PBE0-D3(BJ)//ωB97X-D3(BJ) run on gas-phase dissociative ionization e⁻ + Sn(NMe2)3 → Sn(NMe2)2 + NMe2⁺ + 2 e⁻ (remark: not checked against measurements; a ground state's spin is unsure; the ion is taken intact, though it has a lower isomer) finished: thermochemical threshold energy at 0 K = 9.49 eV
transition-state theory on r²SCAN+rVV10 run on single Mo adatom on the Al(110) surface (remark: this method missed its lab check on barriers; the adatom is metastable, as it's lower once it enters or rearranges the surface; the prefactor is assumed, and may be tenfold off; only a scale, as the barrier is under 3 kT) finished: rate per path of exchange with a surface atom (250 °C) = 2.5e+11 s⁻¹, rate per path of exchange with a surface atom (400 °C) = 4.8e+11 s⁻¹
ωB97M-V//r²SCAN+rVV10 run on HfCl4 on F/H-terminated AlN(10-10) (one F atop every surface Al, one H atop every surface N), molecularly adsorbed at 1.08 per nm² (remark: not checked against measurements) finished: adsorption energy (negative if bound) = -1.47 eV
PBE0-D3(BJ)//ωB97X-D3(BJ) run on the gas-phase dissociative electron attachment e⁻ + GeH2(NH2) → GeH(NH2) + H⁻ (remark: not checked against measurements) finished: thermochemical threshold energy at 0 K = 1.14 eV
r²SCAN+rVV10 run on Sn-doped tetragonal ZrO2 (P42/nmc) with 3.12% of the cation sites substituted, fully relaxed Zr31SnO64 supercell, one special quasi-random structure (remark: not checked against measurements) finished: shortest edge of the pseudocubic cell = 5.082 Å, middle edge of the pseudocubic cell = 5.082 Å, longest edge of the pseudocubic cell = 5.208 Å
r²SCAN on r²SCAN+rVV10 geometries run on Mo(110), with half a layer of O in threefold hollows (2×1), N atom (bonded to H, C and N; donating an H bond to O) of intact adsorbed 1,2,4-triazole, coverage 0.89 per nm² finished: Bader charge of N (ground state) = -0.93 e, Bader charge of N (with the core hole, counting its charge) = -0.99 e, adsorbate's gain of Bader electrons with the core hole (which overstates the charge transfer) = 0.66
HSE06 on r²SCAN+rVV10 geometries run on (Na, Al) co-doped layered hexagonal ZnO with 16.7% Na and 16.7% Al on the cation sites, layers held flat, fully relaxed Zn32Na8Al8O48 supercell, one special quasi-random structure (remark: this method missed its lab check) finished: theoretical band gap (counting any defect levels) = 2.63 eV
DFT-PBEsol run on manganese at the coincidence-lattice interface of iridium (111) with the titanium-terminated (111) face of TiN, Γ = 1/1.02 atoms/nm², 16:13 interface supercell, twisted by 13.9°, TiN lattice strained 0.8% and 0.8% (remark: the same calculation in r2SCAN missed its lab check; an idealized interface, with no sites tried inside the TiN; the conductor would break within itself first) finished: Rice-Wang change in the work of separation per solute atom (negative if embrittling) (solute on the TiN fracture surface) = 1.68 eV
hybrid DFT (HSE06) run on L12 NbRh3 (remark: not checked against measurements) finished: product ρλ of resistivity and mean free path (constant mean free path) = 10.7 ×10⁻¹⁶ Ω m²
r²SCAN+rVV10 run on Ru(0001) with 1 ML of H in fcc sites, N atom (in C11H24N3Zr, which has no bond to the surface; bonded to H, 2 C and Zr) of reacted ZrCp(NMe2)3 (turned into C11H24N3Zr (with H from the slab, with no bond to the surface)), θ = 0.99 nm⁻² (remark: other products may be lower) finished: bond length N-H = 1.04 Å, bond length N-C = 1.48 Å, bond length N-Zr = 2.37 Å, height above the adsorbate-free surface's top heavy atom = 3.4 Å
RPBE run on cubic ruthenium monoaluminide in Pm-3m, hafnium on the aluminum site (Hf_Al) (remark: not checked against measurements) finished: formation energy relative to that of Hf's most stable site (extreme Ru-rich limit, where a native defect costs no energy) = 0.00 eV, formation energy relative to that of Hf's most stable site (extreme Al-rich limit, where a native defect costs no energy) = 0.00 eV, formation energy relative to that of Hf's most stable site (chemical potentials midway between their two extremes) = 0.00 eV
PBEsol ΔSCF on r²SCAN+rVV10 geometries run on silanol-terminated SiO2 (α-cristobalite, (101) face) with 4.9 single ≡Si–OH sites per nm², C atom (in a molecule with no bond to the surface; bonded to 3 H and Si; one of 3 alike) of intact adsorbed trimethyl(pyrrolidino)silane, θ = 0.61 nm⁻² (remark: its lab check passed, but had no case like this) finished: core-level C 1s binding energy (from the vacuum level of the adsorbate-free surface, calibrated to one measured line) = 289.62 eV
DFT-PBEsol run on layered hexagonal (held flat) Al0.75Sc0.25N with La on 2.08% of the cation sites, stress-free, one quasi-random Al35Sc12LaN48 cell (remark: not checked against measurements) finished: lattice constant a = 3.422 Å, lattice constant c = 4.278 Å
ωB97M-V without VV10//ωB97X-D3(BJ) run on gaseous AlF(OH)2, name: fluorodihydroxoaluminium finished: dipole moment = 1.86 D
LC-ωPBE-D3(BJ)/SMD//B3LYP-D4 run on reaction of HF(aq) with the low-k SiOCH model cluster Si(CH3)(OH)2-OSi(OH)3 that cleaves the Si–O bond, with 3 extra explicit water molecules and 1 M etchant, via an associative route (remark: this method missed its lab check) finished: Gibbs energy barrier at 25 °C (largest rise from the reactants or any minimum reached first) = 76.5 kJ/mol, log10 of the Eyring rate per bond in s⁻¹ (25 °C, 1 mol/L of etchant) = -0.6
DD-RSH-CAM run on cubic dysprosium sesquioxide in Ia-3, molybdenum interstitial (Mo_i) (remark: a lower state may be missing; less sure for a partly filled d or f shell; the host's gap may be too wide; this method missed its lab check) finished: transition level above valence band (+2/+1) = 4.23 eV, transition level below conduction band (+2/+1) = 2.51 eV, transition level above valence band (+1/0) = 5.31 eV, transition level below conduction band (+1/0) = 1.42 eV